First-principles data

clean silicon (100) surface with p(2×2) ordering of buckled dimers, reaction Ge2H6 → GeH2(GeH3)* + H*, 10 Pa gas pressure, 1.18 nm² cell; transition-state theory on rev-vdW-DF2//r2SCAN+rVV10 (remark: this method missed its lab check on sticking probabilities; a lower path may exist; with estimated vibrations); Arrhenius activation energy referenced to the adsorbed state at 250 °C: 0.27 eV; log10 of the surface reaction rate constant relative to the adsorbed state, k in s⁻¹, T = 250 °C: 11.4; log10 of the reverse rate constant in s⁻¹ at 250 °C: -4.6; log10 of the fraction of impinging molecules that react at 250 °C: 0.0
the gas-phase dissociation SbH2(SH)⁻ → SbH2 + SH⁻; ωB97M-V//ωB97X-D3(BJ) (remark: not checked against measurements); dissociation energy (T = 0 K): 0.70 eV
amorphous oxide with a metal composition of In:Ga:Zn = 3:1:1, In atom (bonded to 5 O; 3.74 Å from the defect) at an O vacancy holding one H (charge -1; as H on metal; the missing O was bonded to 2 In and 1 Zn; nearest metals Ga at 1.1 Å, Zn at 1.8 Å, Zn at 2.0 Å, In at 3.3 Å and Zn at 3.4 Å); r2SCAN (remark: not checked against measurements; a learned potential made the glass; it may ionize in a larger cell; metals trap two of the electrons, and in HSE06 such forms are almost never as stable as charge +1; without the cell's charged background, about 0.2 eV higher per unit of positive charge; with the core hole its sign may differ); In 1s binding energy shift in the initial-state approximation, relative to the In mean in the pristine film: -0.12 eV; initial-state indium 1s core-electron binding energy minus that of the same atom without the defect: -0.01 eV
the reaction Ru(C2H5)* → Ru(CH3CH)* + H* on Ru(10-11); RPBE//rev-vdW-DF2; ETS − EIS, with the adsorbed reactant as initial state: 0.96 eV
cubic Al₃Sc (#221), freestanding 0.47 nm thick membrane with (111) surface orientation, made, conduction along [101̄] at 300 K, 2 atomic planes thick; RPBE on rescaled r2SCAN geometries (remark: not checked against measurements); width-normalized ballistic conductance: 5.56 G₀/nm; ballistic Landauer conductance per cross-sectional area G/A: 0.902 ×10¹⁵ S/m²; area-normalized ballistic conductance relative to bulk: 1.61; conductivity ratio σ/σ_bulk assuming equal, constant relaxation times: 0.826
AlN, Ag_{Al}, lowest-energy configuration for each charge state; HSE06 (remark: not checked against measurements); relaxation volume in charge state -2 with the Fermi level at the valence band maximum: 11.4 Å3; charge-state -2 relaxation volume, Fermi level pinned to the conduction band edge: -2.6 Å3; linear strain dependence of the formation energy under in-plane biaxial tension on (001), defect charge -2, Fermi level pinned at the valence band edge: -431 meV/%; dE^f/dε under [100] uniaxial tension, charge state -2, EF = EV: -153 meV/%
bare Ir(111), N atom (bonded to 2 C and Hf; one of 2 alike) of intact adsorbed Hf(NMe2)4, coverage 0.98 per nm²; RPBE ΔSCF on r2SCAN+rVV10 geometries (remark: its lab check passed, but had no case like this); N 1s binding energy (referenced to the Fermi level, calibrated to one measured line): 397.44 eV
CO on Ge(100)-(2×1) bearing an OH–H pair on every dimer in the same-side (non-alternating) arrangement along the row, coverage 0.78 per nm², reacted: CHO2 (with OH from the surface, on Ge); r2SCAN+rVV10 (remark: not checked against measurements; other products may be lower); energy of reactive adsorption from the gas phase, negative for exothermic adsorption: -1.20 eV
Cu* + AlH(CH₃)₂I* → Cu(CH₃)* + AlH(CH₃)I* on Al-terminated θ-CuAl₂(001); harmonic transition-state theory on RPBE//rev-vdW-DF2 (remark: the saddle is only one stage's, and another may be higher; DFT didn't follow the whole path); log10 of the reverse rate constant in s⁻¹ at 300 °C, per site at unit coverages: 5.7
layer of CHC adsorbed on the silicon-terminated (101̄1) face of hexagonal-phase MoSi₂, surface cell area 1.07 nm²; rev-vdW-DF2 (remark: the surface itself rearranges); WF at 8.4 per nm²: 3.77 eV; layer-averaged Bader charge of the adsorbates at a surface density of 8.4 nm⁻²: -1.69 e; WF at 9.4 per nm²: 3.41 eV; layer-averaged Bader charge of the adsorbates at a surface density of 9.4 nm⁻²: -1.65 e; WF at 12.2 per nm²: 3.45 eV; layer-averaged Bader charge of the adsorbates at a surface density of 12.2 nm⁻²: -1.51 e
gaseous WCl5(SH), name: pentachloro(sulfanyl)tungsten; B2GP-PLYP-D3(BJ)//ωB97X-D3(BJ) (remark: not checked against measurements); vertical IE: 9.95 eV; adiabatic ionization energy: 9.13 eV; adiabatic electron affinity Eea: 3.83 eV; vertical detachment energy of the anion: 3.96 eV
thermal ALD of RhAl on Al/Rh-terminated RhAl(110) from Rh(Me-amd)(CO)2, then Al(N(CH3)2)3, then H2, doses: 10 Pa for 2 s then 100 Pa for 10 s then 100 Pa for 10 s, with 5 s purges, Me-amd: N,N'-dimethylacetamidinate; a mean-field microkinetic model on RPBE//rev-vdW-DF2 (worse than guessing on published processes) (remark: this model missed its lab check; growth from the precursor alone may be false; the precursor already loosens a ligand as it lands; the model has no sink for the precursor's carbon, so any that stays limits growth; unlimited, CVD-like growth from an endless supply of gas, off the film's composition, with solid C favoured); net growth per cycle of aluminum at a deposition temperature of 100 °C: 0.00 atoms/nm²; net growth per cycle of rhodium at a deposition temperature of 100 °C: 2.5 atoms/nm²; net growth per cycle of aluminum at a deposition temperature of 200 °C: 0.00 atoms/nm²; net growth per cycle of rhodium at a deposition temperature of 200 °C: 570 atoms/nm²; net growth per cycle of aluminum at a deposition temperature of 300 °C: 0.00 atoms/nm²; net growth per cycle of rhodium at a deposition temperature of 300 °C: 9400 atoms/nm²